Computed values

| formula | theory | remark | valence offset (film less substrate) [eV] | conduction offset (film less substrate) [eV] |
|---|---|---|---|---|
| aluminum phosphide (110) on magnesium silicon arsenide (100) | r2SCAN+rVV10 with HSE06 band edges | - | -0.266 | 0.242 |
| I-42m Cu2ZnGeSe4(001) on Pa-3 PtP2(100) | r2SCAN+rVV10 with HSE06 band edges | - | 0.527 | -0.435 |
| orthorhombic perovskite barium titanate (010) on copper gallium diselenide (101), lattice match 2 | r2SCAN+rVV10 with HSE06 band edges | - | -2.65 | -0.496 |
| F-43m BP(110) on P-1 CaGe2O5(100) | r2SCAN+rVV10 with HSE06 band edges | - | 3.18 | 0.462 |
| Si3Ge(110) [diamond structure (100)] on Cu2HgGeS4(001) | r2SCAN+rVV10 with HSE06 band edges | - | 0.524 | 0.265 |
| barium stannate (110) on BaCu4S3(011) | r2SCAN+rVV10 with HSE06 band edges | - | -2.60 | -0.886 |
| SrN2O6(111) on hexagonal molybdenum ditelluride (0001) | r2SCAN+rVV10 with HSE06 band edges | - | -4.67 | -0.0999 |
| lead sesquioxide (10-1) on calcium sulfide (100) | r2SCAN+rVV10 with HSE06 band edges | - | -0.813 | -2.22 |
| HoNiSb(100) on Rb2HgO2(001) | r2SCAN+rVV10 with HSE06 band edges | 4f levels left out | 1.76 | -1.22 |
| cadmium telluride (110) on Ca3AsN(001), lattice match 2 | r2SCAN+rVV10 with HSE06 band edges | - | -1.04 | -1.37 |
| CsAgO(101) on tantalum(V) nitride (001) | r2SCAN+rVV10 with HSE06 band edges | - | -0.433 | 0.0655 |
| silver aluminum telluride (101) on silver indium oxide (01-12) | r2SCAN+rVV10 with HSE06 band edges | - | 1.29 | 1.64 |
| La2Pd2O5(110) on trigonal silica(10-10) | r2SCAN+rVV10 with HSE06 band edges | - | 3.20 | -1.80 |
| calcium molybdate (001) on CZTS(100) | r2SCAN+rVV10 with HSE06 band edges | - | -2.86 | 0.629 |
| calcium fluoride (110) on Y2MoO6(100) | r2SCAN+rVV10 with HSE06 band edges | - | -3.83 | 2.33 |
| P-3m1 La2O3(01-11) on R-3m KLaTe2(0001), fit 2 | r2SCAN+rVV10 with HSE06 band edges | - | -2.26 | 1.05 |
| aluminum nitride (10-10) on t-ZrO2(001), lattice match 2 | r2SCAN+rVV10 with HSE06 band edges | - | 1.90 | 1.85 |
| silver zinc tin sulfide (001) on copper zinc germanium selenide (001) | r2SCAN+rVV10 with HSE06 band edges | - | -0.711 | -0.182 |
| Cs2PtC2(10-10) on indium fluoride (0001), lattice match 2 | r2SCAN+rVV10 with HSE06 band edges | - | 6.27 | 1.34 |
| niobium pentoxide (111) on lanthanum oxyorthosilicate (100) | r2SCAN+rVV10 with HSE06 band edges | - | -0.707 | -2.84 |
| LiTa3O8(110) on copper gallium sulfide (110) | r2SCAN+rVV10 with HSE06 band edges | - | -3.43 | -0.704 |
| cubic copper(I) iodide (110) on tetragonal barium titanate (100) | r2SCAN+rVV10 with HSE06 band edges | - | 2.72 | 2.00 |
| ferroelectric orthorhombic hafnium oxide (100) on Ca3VN3(100), lattice match 2 | r2SCAN+rVV10 with HSE06 band edges | - | -4.33 | -0.200 |
| CaAgP(10-10) on argon(111) | r2SCAN+rVV10 with HSE06 band edges | - | 8.17 | -2.10 |
| barium selenide (100) on Ga2AsP(100) [zincblende (110)], lattice match 3 | r2SCAN+rVV10 with HSE06 band edges | - | -0.865 | 0.0428 |
| calcium chloride (100) on tin dioxide (110) | r2SCAN+rVV10 with HSE06 band edges | - | 0.0807 | 4.27 |
| magnesium chloride (0001) on silicon(110), lattice match 2 | r2SCAN+rVV10 with HSE06 band edges | - | -3.74 | 2.15 |
| F-43m TiCoSb(100) on P63/mmc CuAlO2(10-10) | r2SCAN+rVV10 with HSE06 band edges | - | 1.61 | -0.488 |
| strontium telluride (100) on aluminum arsenide (110) | r2SCAN+rVV10 with HSE06 band edges | - | 0.0822 | 0.300 |
| silver aluminum telluride (101) on Sr3GaN3(10-11) | r2SCAN+rVV10 with HSE06 band edges | - | -0.0299 | 0.511 |
| R-3 MgPdF6(01-12) on Fm-3m RbI(110) | r2SCAN+rVV10 with HSE06 band edges | - | -3.43 | -3.80 |
| hexagonal molybdenum disulfide (0001) on ZnPdF6(0001), lattice match 2 | r2SCAN+rVV10 with HSE06 band edges | - | 3.14 | 0.687 |